formula & symmetry & case & experimental value & functional & remark & result \\
\hline
NiPtSi & P6̄2m, #189 & - & - & DFT-r2SCAN & - & magnetization M 0.0 μB/atom \\
barium hydroxide (Ba(OH)₂) & Pnma, #62 & - & Ba(OH)2 (monoclinic, P21/c): density 4.495 g/cm³ & r²SCAN+rVV10 & - & ρ_calc 4.18 g/cc; formation energy with respect to competing phases 26 meV atom⁻¹; cohesive energy 4.48 eV atom⁻¹ \\
(211)-oriented Ba₂PdBi surface & Fm3̄m, #225 & - & - & r²SCAN+rVV10 & - & vacuum work function 2.7 eV \\
Ca3V2O8 & C2/c & - & Ca3V2O8 (R3c): formation enthalpy -3782.5 kJ/mol (298 K) & DFT-r2SCAN & - & ΔH_f -3.1 eV atom⁻¹ \\
RhSbF8 & C2/m & (001) surface & - & r²SCAN+rVV10 & - & ionization potential 8.0 eV \\
Na3LuI6 & P-31c & - & - & r²SCAN+rVV10 & - & ρ_calc 4.44 g/cc; formation energy with respect to competing phases 19 meV atom⁻¹; cohesive energy 3.15 eV atom⁻¹ \\
RbLiS & P4/nmm & - & - & DFT-HSE06 & - & calculated energy gap 4.0 eV \\
(100)-oriented Zn₂NBr surface & Pna2₁, #33 & - & - & r²SCAN+rVV10 & - & surface energy per unit area 0.8 J/m^2 \\
(001)-oriented Y₂Hf₄W₉Re₃ surface & C2/m, #12 & - & - & DFT-PBE & - & vacuum work function 2.6 eV \\
half-Heusler VRuSb & F4̄3m, #216 & - & - & DFT-HSE06 & - & calculated minimum direct band gap 1.79 eV \\
NaVN₂ & I4̄2d, #122 & - & - & DFT-PBEsol & - & ΔH_f -0.8 eV atom⁻¹ \\
strontium thioaluminate (SrAl₂S₄) & I4̄, #82 & - & - & r²SCAN+U, at the ground state's structure & - & predicted position of the Eu(II) 5d state below the host CB edge 1.03 eV \\
K₂LiCuF₄ & P4/mmm, #123 & - & - & DFT-r2SCAN & - & ΔH_f -2.5 eV atom⁻¹ \\
Os₃Re on the Os(0001) substrate at a temperature of 160 °C and a pressure of 100 Pa & - & - & - & VASP (RPBE) & counted from water less hydrogen & ΔE_O -0.31 eV \\
K2Na2Mg3H10 & I4/mmm & - & - & DFT-r2SCAN & - & ρ_calc 1.60 g/cc; formation energy with respect to competing phases 10 meV atom⁻¹; cohesive energy 2.23 eV atom⁻¹ \\
Sr₃ScGaO₆ & R3̄c, #167 & - & - & DFT-r2SCAN & - & ΔH_f -3.0 eV atom⁻¹ \\